Compound; Space group; Case; Functional; Remark; Result
S2 Se2 Sn1 Zr1; P-3m1; -; MACE-MPA-0 (machine-learned potential); doubtful: it includes the strain energy of another functional's geometry; heat of formation -0.90 eV atom⁻¹
C2 Si1 Ta1; P3m1; -; DFT (PBE); -; "a 3.221 angstrom; c lattice constant 11.02 angstrom; D_calc 7.817 g/cm³; mean nearest-neighbour distance 1.976 angstrom; shortest bond length from Ta to its first coordination sphere 2.032 angstrom; longest Ta bond length in the first coordination shell 2.181 angstrom"
NbSb2; C2/m; +1.6% biaxial strain in the (010) plane; DFT (PBEsol); doubtful; electronic DOS in a window of about ±0.2 eV centered on the Fermi energy 0.179 states/eV per atom
Ga1 Li2 Rh1; F-43m; -; DFT-LDA; -; "electronic DOS in a window of about ±0.2 eV centered on the Fermi energy 0.317 states/eV per atom; average electron speed at the Fermi level 7.976 10⁵ m/s"
tetragonal SiS2; -; under uniaxial strain of -4.5% in the [100] direction; DFT (PBE); -; "ΔE vs. the undeformed cell 4.633 meV per atom; axial stress under uniaxial loading (tensile positive) -1.434 GPa"
Bi1 O3 Ti1; R3m; -; DFT (PBE); -; "D_calc 7.840 g/cm³; mean nearest-neighbour distance 2.045 angstrom; a 5.658 angstrom; c lattice constant 6.988 angstrom; avg. NN distance at the Ti site (6 neighbors) 2.012 angstrom"
Re2 S5 Se1 Ta1; -; free-standing 2D crystal; DFT (PBE); -; "a 3.219 angstrom; lattice constant b 17.00 angstrom; mean nearest-neighbour distance 2.415 angstrom; geometric thickness (center to center of the outermost atoms) 3.271 angstrom; shortest bond length from Se to its first coordination sphere 2.538 angstrom; longest Se bond length in the first coordination shell 2.554 angstrom"
CsCl-type SiCo; Pm-3m; -; r2SCAN meta-GGA; -; "electronic DOS in a window of about ±0.2 eV centered on the Fermi energy 0.509 states/eV per atom; near-EF spin polarization -65.12 %; largest single-site spin moment (m_max) 0.952 μB"
H4 K1 N2 Rb1; Pm; under uniaxial strain of +0.75% in the [100] direction; DFT (PBEsol); -; effective mass of electrons 0.40 mₑ
Ga1 In1 Se2; R3m; -; optB88-vdW; -; volume 28.7 Å³ per atom
In6AlP7; R3m; -; DFT (PBE); -; harmonic mean of the directional hole effective masses 0.148 mₑ
Sn4GeS5Se5; P3m1; -; PET-OMat-S+D3(BJ) (machine-learned potential); without LO-TO splitting; ω_max(Γ) 340 cm⁻¹
Ca1 Cu2 Se4 Sn1; I-42m; -; DFT (PBEsol); -; volume 25.3 Å³ per atom
MgCd2; C2/m; +2% biaxial strain in the (001) plane, other dimensions held; DFT (PBE); -; computed energy gap 0.00 eV
theta-CuGa2; P4/mmm; -0.75% biaxial strain in the (001) plane; PW91; -; "electronic DOS in a window of about ±0.2 eV centered on the Fermi energy 0.258 states/eV per atom; average electron speed at the Fermi level 10.79 10⁵ m/s"
C1 Nb1 Si1 W1; R3m; -; r2SCAN meta-GGA; -; heat of formation -0.14 eV atom⁻¹